First-principles data

| crystal | case | functional | remark | result |
|---|---|---|---|---|
| F diffusion along the Σ7(321)[-111] STGB in fcc Rh | - | GGA-PBEsol | the same calculation in r2SCAN missed its lab check | segregation energy referenced to the solute's lowest-energy site in bulk Rh (negative values favor segregation) -1.46 eV |
| elementary step Si3H8* → SiH3SiHSiH3* + H* on RuSi(110) (CsCl structure, Ru/Si termination) precovered with 14.4 Si nm⁻² | in-plane cell area 0.97 nm² | harmonic transition-state theory on rev-vdW-DF2 | this method missed its lab check on clean surfaces' barriers; the surface itself rearranges | log10 of the rate constant of the forward reaction in s⁻¹ at 200 °C 6.4; log10 of the rate constant of the forward reaction in s⁻¹ at 300 °C 7.4; log10 of the rate constant of the forward reaction in s⁻¹ at 400 °C 8.1; log10 of the site-normalized backward rate constant in s⁻¹ at unit coverages, 300 °C 3.3; log10 of the reactive uptake coefficient per gas-surface collision at T = 300 °C -4.9 |